DFT results

formula; space group; method; result
CuNi2Sr2; R-3m; r2SCAN+rVV10; "Ni 3d electron count per atom (filled states) 9.0; band center ε_3d − E_F of occupied Ni states -1.64 eV; Cu 3d electron count per atom (filled states) 9.8; band center ε_3d − E_F of occupied Cu states -3.14 eV"
Ga4PtSc; Cmcm; r2SCAN; "Ga 4p electron count per atom (filled states) 2.2; band center ε_4p − E_F of occupied Ga states -4.05 eV"
O5PW; C2/c; r2SCAN+U; "W 5d electron count per atom (filled states) 3.2; occupied W 5d band center relative to the valence band maximum -5.24 eV; P 3p electron count per atom (filled states) 1.0; occupied P 3p band center relative to the valence band maximum -7.02 eV; O 2p electron count per atom (filled states) 5.0; occupied O 2p band center relative to the valence band maximum -4.66 eV"
Au8ZnGe2; C2/m; r2SCAN; "Au 5d electron count per atom (filled states) 9.7; band center ε_5d − E_F of occupied Au states -4.63 eV; Zn 3d electron count per atom (filled states) 10; band center ε_3d − E_F of occupied Zn states -7.55 eV; Ge 4s electron count per atom (filled states) 1.7; band center ε_4s − E_F of occupied Ge states -8.48 eV"
C7H6AgF3N2O2; P-1; r2SCAN+rVV10; "Ag 4d electron count per atom (filled states) 9.9; occupied Ag 4d band center relative to the valence band maximum -1.94 eV; C 2p electron count per atom (filled states) 2.4; occupied C 2p band center relative to the valence band maximum -6.08 eV; O 2p electron count per atom (filled states) 4.7; occupied O 2p band center relative to the valence band maximum -4.11 eV"
cesium hexachloromolybdate(IV); Fm-3m; r2SCAN+U+rVV10; "Cs 5p electron count per atom (filled states) 6.0; occupied Cs 5p band center relative to the valence band maximum -6.35 eV; Mo 4d electron count per atom (filled states) 4.4; Cl 3p electron count per atom (filled states) 5.5; occupied Cl 3p band center relative to the valence band maximum -1.99 eV"
C11H14N2O5; P-1; r2SCAN+rVV10; "C 2p electron count per atom (filled states) 2.7; occupied C 2p band center relative to the valence band maximum -5.12 eV; H 1s electron count per atom (filled states) 0.7; occupied H 1s band center relative to the valence band maximum -5.31 eV; O 2p electron count per atom (filled states) 4.4; occupied O 2p band center relative to the valence band maximum -3.93 eV"
CaNaP2Pt2; Pmc21; r2SCAN; "Pt 5d electron count per atom (filled states) 9.0; band center ε_5d − E_F of occupied Pt states -3.62 eV; P 3p electron count per atom (filled states) 4.0; band center ε_3p − E_F of occupied P states -3.40 eV"
O13P4Sb2; C2/c; r2SCAN+rVV10; "Sb 5s electron count per atom (filled states) 1.7; occupied Sb 5s band center relative to the valence band maximum -5.19 eV; Sb 5p electron count per atom (filled states) 1.3; occupied Sb 5p band center relative to the valence band maximum -4.59 eV; P 3p electron count per atom (filled states) 1.1; occupied P 3p band center relative to the valence band maximum -6.09 eV"
C13H10FNO; P21; r2SCAN+rVV10; "C 2p electron count per atom (filled states) 2.8; occupied C 2p band center relative to the valence band maximum -5.10 eV; H 1s electron count per atom (filled states) 0.7; occupied H 1s band center relative to the valence band maximum -6.20 eV; O 2p electron count per atom (filled states) 4.7; occupied O 2p band center relative to the valence band maximum -3.34 eV"
Ga2NbPt2Ta; Pm; r2SCAN; "Ga 4s electron count per atom (filled states) 1.2; occupied Ga 4s band center relative to the valence band maximum -6.54 eV; Ga 4p electron count per atom (filled states) 2.5; occupied Ga 4p band center relative to the valence band maximum -2.61 eV"
Au2SnTe; P21/m; r2SCAN+rVV10; "Te 5s electron count per atom (filled states) 1.9; band center ε_5s − E_F of occupied Te states -11.87 eV; Te 5p electron count per atom (filled states) 4.3; band center ε_5p − E_F of occupied Te states -3.71 eV"
CoGe4Ir; P4/mmm; r2SCAN; "Ge 4p electron count per atom (filled states) 2.6; band center ε_4p − E_F of occupied Ge states -4.24 eV"
C27H28AsI2PPd; P1; r2SCAN+rVV10; "P 3p electron count per atom (filled states) 2.8; H 1s electron count per atom (filled states) 0.7; occupied H 1s band center relative to the valence band maximum -5.76 eV; I 5p electron count per atom (filled states) 5.5; occupied I 5p band center relative to the valence band maximum -1.01 eV"
InRh8Sb2; Immm; r2SCAN; "Sb 5s electron count per atom (filled states) 1.5; band center ε_5s − E_F of occupied Sb states -10.52 eV; Sb 5p electron count per atom (filled states) 3.1; band center ε_5p − E_F of occupied Sb states -4.61 eV"
ScCo2P2; I4/mmm; r2SCAN; "Sc 3d electron count per atom (filled states) 2.0; band center ε_3d − E_F of occupied Sc states -2.85 eV; Co 3d electron count per atom (filled states) 8.0; band center ε_3d − E_F of occupied Co states -2.41 eV; P 3p electron count per atom (filled states) 3.7; band center ε_3p − E_F of occupied P states -5.60 eV"